Calculated properties

* am-SiO2 with a surface F concentration of 4.1 at./nm², Cl atom (bonded to Si of the surface) of reacted BCl3 (split into BCl2 (on O) and Cl (on Si)), coverage 0.69 per nm²: PBEsol ΔSCF on r2SCAN+rVV10 geometries (remark: its lab check passed, but had no case like this; one small patch, and a learned potential made the glass; the surface is metastable, as it has a lower form; other products may be lower) EB(Cl 2p3/2) (adsorbate-free surface E_vac = 0, calibrated to one experimental line) 205.98 eV
* bare (0001) surface of α-Al2O3, Cl atom (bonded to Ta; Cl-Ta 2.44 Å) of intact adsorbed TaCl5, coverage 0.73 per nm²: r2SCAN ΔSCF on r2SCAN+rVV10 geometries (remark: its lab check passed, but had no case like this) EB(Cl 2p3/2) (adsorbate-free surface E_vac = 0, calibrated to one experimental line) 202.83 eV
* Ru(0001)-(2×2) with 0.25 ML of O in hcp sites, Cl atom (in Cl3OW; bonded to W, and to Ru of the surface; one of 2 alike) of reacted WOCl4 (split into Cl3OW (on O and Ru) and Cl (on Ru)), coverage 0.99 per nm²: PBEsol ΔSCF on r2SCAN+rVV10 geometries (remark: its lab check passed, but had no case like this; other products may be lower) binding energy Eb of the chlorine 2p3/2 level with respect to the Fermi energy after calibration to one experimental line 198.65 eV
* clean (110) surface of molybdenum, Cl atom (bonded to 3 Mo of the surface; one of 3 alike) of reacted SiCl4 (split into ClSi (on Mo) and 3 × Cl (on Mo)), coverage 0.89 per nm²: r2SCAN ΔSCF on r2SCAN+rVV10 geometries (remark: its lab check passed, but had no case like this; other products may be lower) binding energy Eb of the chlorine 2p3/2 level with respect to the Fermi energy after calibration to one experimental line 199.27 eV
* hydroxylated monoclinic HfO2(-111), with 2.3 terminal OH and 2.3 bridging OH per nm², Cl atom (in Cl3Hf; bonded to Hf, and to Hf of the surface; Cl-Hf 2.50 Å, Cl-surface Hf 2.69 Å) of the adsorbed product of the step O-H* + HfCl4 → O-HfCl3* + HCl, coverage 0.76 per nm²: HSE06 ΔSCF on r2SCAN+rVV10 geometries (remark: its lab check passed, but had no case like this; the product may have lower forms) EB(Cl 2p3/2) (adsorbate-free surface E_vac = 0, calibrated to one experimental line) 203.96 eV
* H-terminated Si(100)-(2×1) (one H per dimer atom), Cl atom (in Cl3Ga; bonded to Ga; one of 2 alike) of reacted GaCl3 (inserted into a surface Si-Si bond), coverage 0.85 per nm²: PBEsol ΔSCF on r2SCAN+rVV10 geometries (remark: its lab check passed, but had no case like this; other products may be lower) EB(Cl 2p3/2) (adsorbate-free surface E_vac = 0, calibrated to one experimental line) 203.12 eV
* Ir(111), with a quarter layer of O in fcc hollows (2×2), Cl atom (bonded to Si, and to Ir of the surface; one of 2 alike) of intact adsorbed SiHCl3, coverage 0.98 per nm²: PBEsol ΔSCF on r2SCAN+rVV10 geometries (remark: its lab check passed, but had no case like this; partly dissociated, with a bond stretched by over 18%; at best metastable, as a reacted form is lower) binding energy Eb of the chlorine 2p3/2 level with respect to the Fermi energy after calibration to one experimental line 198.16 eV
* clean (010)-oriented NiSi surface (Pnma convention, b shorter than a and c), Cl atom (in Cl4Si2; bonded to Si, and to Si of the surface) of reacted Si2Cl6 (split into Cl4Si2 (on Ni and Si) and 2 × Cl (on Si)), coverage 0.89 per nm²: PBEsol ΔSCF on r2SCAN+rVV10 geometries (remark: its lab check passed, but had no case like this; the thin slab distorts; the surface is metastable, as it has a lower form; other products may be lower) binding energy Eb of the chlorine 2p3/2 level with respect to the Fermi energy after calibration to one experimental line 199.50 eV